compound	system	method	remark	result
isolated system of two neutral iridium atoms	lowest potential curve found, separated-atom asymptote set to zero	scalar-relativistic CCSD(T)	not checked against measurements; lacks spin-orbit coupling, which matters here	pair interaction energy at an interatomic distance of 1.8 Å 1.183 eV
isolated neutral Ar–Pb atom pair	lowest potential curve found, separated-atom asymptote set to zero	scalar-relativistic MP2	not checked against measurements; lacks spin-orbit coupling, which matters here	pair interaction energy at an interatomic distance of 1 Å 182.6 eV; pair interaction energy at an interatomic distance of 1.1 Å 123.6 eV; pair interaction energy at an interatomic distance of 1.2 Å 84.87 eV; pair interaction energy at an interatomic distance of 1.3 Å 58.72 eV; pair interaction energy at an interatomic distance of 1.4 Å 40.76 eV; pair interaction energy at an interatomic distance of 1.5 Å 28.32 eV
isolated neutral C–Cs atom pair	lowest potential curve found, separated-atom asymptote set to zero	scalar-relativistic LDA	not checked against measurements	pair interaction energy at an interatomic distance of 0.15 Å 10705.4 eV; pair interaction energy at an interatomic distance of 0.2 Å 6179.2 eV; pair interaction energy at an interatomic distance of 0.25 Å 3822.6 eV; pair interaction energy at an interatomic distance of 0.3 Å 2517.6 eV; pair interaction energy at an interatomic distance of 0.35 Å 1753.3 eV; pair interaction energy at an interatomic distance of 0.4 Å 1269.8 eV
isolated neutral Sc–Ga atom pair	lowest potential curve found, separated-atom asymptote set to zero	scalar-relativistic LDA	not checked against measurements	pair interaction energy at an interatomic distance of 0.5 Å 1158.5 eV; pair interaction energy at an interatomic distance of 0.6 Å 616.9 eV; pair interaction energy at an interatomic distance of 0.7 Å 358.6 eV; pair interaction energy at an interatomic distance of 0.8 Å 223.3 eV; pair interaction energy at an interatomic distance of 0.9 Å 144.0 eV; pair interaction energy at an interatomic distance of 1 Å 93.82 eV
isolated neutral Mg–Ba atom pair	lowest potential curve found, separated-atom asymptote set to zero	scalar-relativistic MP2	not checked against measurements	pair interaction energy at an interatomic distance of 2 Å 6.578 eV; pair interaction energy at an interatomic distance of 2.2 Å 4.312 eV; pair interaction energy at an interatomic distance of 2.4 Å 3.044 eV; pair interaction energy at an interatomic distance of 2.6 Å 2.099 eV; pair interaction energy at an interatomic distance of 2.8 Å 1.470 eV; pair interaction energy at an interatomic distance of 3 Å 0.907 eV
an isolated pair of neutral As and Tl atoms	lowest electronic state found, relative to the separate atoms	scalar-relativistic ωB97M-V	not checked against measurements	pair interaction energy at an interatomic distance of 0.35 Å 9197.9 eV; pair interaction energy at an interatomic distance of 0.4 Å 6346.0 eV; pair interaction energy at an interatomic distance of 0.45 Å 4486.9 eV; pair interaction energy at an interatomic distance of 0.5 Å 3200.2 eV; pair interaction energy at an interatomic distance of 0.6 Å 1697.7 eV; pair interaction energy at an interatomic distance of 0.7 Å 974.2 eV
isolated neutral Ru–Os atom pair	lowest potential curve found, separated-atom asymptote set to zero	scalar-relativistic MP2	not checked against measurements; lacks spin-orbit coupling, which matters here; far from CCSD(T), as second order isn't enough	pair interaction energy at an interatomic distance of 1.5 Å 11.34 eV; pair interaction energy at an interatomic distance of 1.6 Å 3.319 eV; pair interaction energy at an interatomic distance of 1.8 Å -4.312 eV; pair interaction energy at an interatomic distance of 2 Å -6.594 eV
an isolated pair of neutral Li and S atoms	lowest electronic state found, relative to the separate atoms	scalar-relativistic MP2	not checked against measurements	pair interaction energy at an interatomic distance of 0.05 Å 9862.7 eV; pair interaction energy at an interatomic distance of 0.07 Å 6307.6 eV; pair interaction energy at an interatomic distance of 0.1 Å 3763.4 eV; pair interaction energy at an interatomic distance of 0.125 Å 2650.7 eV; pair interaction energy at an interatomic distance of 0.15 Å 1961.5 eV; pair interaction energy at an interatomic distance of 0.25 Å 806.0 eV
an isolated pair of neutral N and Ag atoms	lowest electronic state found, relative to the separate atoms	scalar-relativistic PBE0	not checked against measurements	pair interaction energy at an interatomic distance of 0.15 Å 10778.5 eV; pair interaction energy at an interatomic distance of 0.2 Å 6306.4 eV; pair interaction energy at an interatomic distance of 0.25 Å 3936.5 eV; pair interaction energy at an interatomic distance of 0.3 Å 2570.0 eV; pair interaction energy at an interatomic distance of 0.35 Å 1754.4 eV; pair interaction energy at an interatomic distance of 0.4 Å 1248.1 eV
an isolated pair of neutral He and Ca atoms	lowest electronic state found, relative to the separate atoms	scalar-relativistic MP2	not checked against measurements	pair interaction energy at an interatomic distance of 0.25 Å 682.4 eV; pair interaction energy at an interatomic distance of 0.3 Å 473.6 eV; pair interaction energy at an interatomic distance of 0.35 Å 335.9 eV; pair interaction energy at an interatomic distance of 0.4 Å 242.9 eV; pair interaction energy at an interatomic distance of 0.45 Å 179.3 eV; pair interaction energy at an interatomic distance of 0.5 Å 135.1 eV
isolated neutral Co–In atom pair	lowest potential curve found, separated-atom asymptote set to zero	scalar-relativistic LDA	not checked against measurements	pair interaction energy at an interatomic distance of 0.3 Å 8330.7 eV; pair interaction energy at an interatomic distance of 0.35 Å 5608.9 eV; pair interaction energy at an interatomic distance of 0.4 Å 3901.9 eV; pair interaction energy at an interatomic distance of 0.45 Å 2812.7 eV; pair interaction energy at an interatomic distance of 0.5 Å 2041.6 eV; pair interaction energy at an interatomic distance of 0.6 Å 1072.9 eV
isolated neutral B–Pt atom pair	lowest potential curve found, separated-atom asymptote set to zero	scalar-relativistic ωB97M-V	not checked against measurements; lacks spin-orbit coupling, which matters here	pair interaction energy at an interatomic distance of 0.8 Å 116.7 eV; pair interaction energy at an interatomic distance of 0.9 Å 66.26 eV; pair interaction energy at an interatomic distance of 1 Å 36.80 eV; pair interaction energy at an interatomic distance of 1.1 Å 19.30 eV; pair interaction energy at an interatomic distance of 1.2 Å 8.755 eV; pair interaction energy at an interatomic distance of 1.3 Å 2.362 eV
isolated neutral Sb–Hg atom pair	lowest potential curve found, separated-atom asymptote set to zero	scalar-relativistic LDA	not checked against measurements	pair interaction energy at an interatomic distance of 0.4 Å 8772.0 eV; pair interaction energy at an interatomic distance of 0.45 Å 6130.9 eV; pair interaction energy at an interatomic distance of 0.5 Å 4439.6 eV; pair interaction energy at an interatomic distance of 0.6 Å 2493.8 eV; pair interaction energy at an interatomic distance of 0.7 Å 1443.2 eV; pair interaction energy at an interatomic distance of 0.8 Å 862.5 eV
isolated neutral Se–Zr atom pair	lowest potential curve found, separated-atom asymptote set to zero	scalar-relativistic Hartree-Fock	not checked against measurements	pair interaction energy at an interatomic distance of 1.3 Å 51.62 eV; pair interaction energy at an interatomic distance of 1.4 Å 34.54 eV; pair interaction energy at an interatomic distance of 1.5 Å 22.71 eV; pair interaction energy at an interatomic distance of 1.6 Å 14.05 eV; pair interaction energy at an interatomic distance of 1.8 Å 3.883 eV; pair interaction energy at an interatomic distance of 2 Å -0.762 eV
isolated system of two neutral sulfur atoms	lowest potential curve found, separated-atom asymptote set to zero	scalar-relativistic Hartree-Fock	not checked against measurements	pair interaction energy at an interatomic distance of 1.6 Å -0.177 eV; pair interaction energy at an interatomic distance of 1.8 Å -2.160 eV
isolated neutral Co–Tl atom pair	lowest potential curve found, separated-atom asymptote set to zero	scalar-relativistic PBE0	not checked against measurements; lacks spin-orbit coupling, which matters here	pair interaction energy at an interatomic distance of 1 Å 183.1 eV; pair interaction energy at an interatomic distance of 1.1 Å 118.6 eV; pair interaction energy at an interatomic distance of 1.2 Å 77.56 eV; pair interaction energy at an interatomic distance of 1.3 Å 50.48 eV; pair interaction energy at an interatomic distance of 1.4 Å 32.79 eV; pair interaction energy at an interatomic distance of 1.5 Å 21.28 eV
isolated neutral Zn–Ge atom pair	lowest potential curve found, separated-atom asymptote set to zero	scalar-relativistic CCSD(T)	not checked against measurements	pair interaction energy at an interatomic distance of 2.2 Å -0.430 eV
isolated neutral Fe–Zr atom pair	lowest potential curve found, separated-atom asymptote set to zero	scalar-relativistic LDA	not checked against measurements	pair interaction energy at an interatomic distance of 0.6 Å 937.5 eV; pair interaction energy at an interatomic distance of 0.7 Å 519.9 eV; pair interaction energy at an interatomic distance of 0.8 Å 284.0 eV; pair interaction energy at an interatomic distance of 0.9 Å 158.5 eV; pair interaction energy at an interatomic distance of 1 Å 89.38 eV; pair interaction energy at an interatomic distance of 1.1 Å 49.41 eV
isolated neutral F–Cr atom pair	lowest potential curve found, separated-atom asymptote set to zero	scalar-relativistic MP2	not checked against measurements; less sure, as one determinant describes the pair poorly	pair interaction energy at an interatomic distance of 0.2 Å 4407.0 eV
isolated neutral Rh–Sb atom pair	lowest potential curve found, separated-atom asymptote set to zero	scalar-relativistic LDA	not checked against measurements	pair interaction energy at an interatomic distance of 0.8 Å 628.7 eV; pair interaction energy at an interatomic distance of 0.9 Å 393.8 eV; pair interaction energy at an interatomic distance of 1 Å 252.6 eV; pair interaction energy at an interatomic distance of 1.1 Å 163.2 eV; pair interaction energy at an interatomic distance of 1.2 Å 104.4 eV; pair interaction energy at an interatomic distance of 1.3 Å 65.92 eV
isolated neutral K–Rb atom pair	lowest potential curve found, separated-atom asymptote set to zero	scalar-relativistic Hartree-Fock	not checked against measurements	pair interaction energy at an interatomic distance of 1.2 Å 76.56 eV; pair interaction energy at an interatomic distance of 1.3 Å 56.24 eV; pair interaction energy at an interatomic distance of 1.4 Å 41.33 eV; pair interaction energy at an interatomic distance of 1.5 Å 30.61 eV; pair interaction energy at an interatomic distance of 1.6 Å 22.73 eV; pair interaction energy at an interatomic distance of 1.8 Å 12.59 eV
isolated neutral S–Sn atom pair	lowest potential curve found, separated-atom asymptote set to zero	scalar-relativistic LDA	not checked against measurements	pair interaction energy at an interatomic distance of 1.2 Å 51.71 eV; pair interaction energy at an interatomic distance of 1.3 Å 32.86 eV; pair interaction energy at an interatomic distance of 1.4 Å 19.69 eV; pair interaction energy at an interatomic distance of 1.5 Å 10.49 eV; pair interaction energy at an interatomic distance of 1.6 Å 4.160 eV; pair interaction energy at an interatomic distance of 1.8 Å -2.857 eV
isolated neutral As–Y atom pair	lowest potential curve found, separated-atom asymptote set to zero	scalar-relativistic Hartree-Fock	not checked against measurements	pair interaction energy at an interatomic distance of 0.3 Å 8231.3 eV; pair interaction energy at an interatomic distance of 0.35 Å 5572.1 eV; pair interaction energy at an interatomic distance of 0.4 Å 3859.1 eV; pair interaction energy at an interatomic distance of 0.45 Å 2761.4 eV; pair interaction energy at an interatomic distance of 0.5 Å 2047.9 eV; pair interaction energy at an interatomic distance of 0.6 Å 1116.5 eV
isolated neutral Zn–Sr atom pair	lowest potential curve found, separated-atom asymptote set to zero	scalar-relativistic Hartree-Fock	not checked against measurements	pair interaction energy at an interatomic distance of 1.2 Å 58.87 eV; pair interaction energy at an interatomic distance of 1.3 Å 40.86 eV; pair interaction energy at an interatomic distance of 1.4 Å 28.94 eV; pair interaction energy at an interatomic distance of 1.5 Å 20.99 eV; pair interaction energy at an interatomic distance of 1.6 Å 15.63 eV; pair interaction energy at an interatomic distance of 1.8 Å 9.378 eV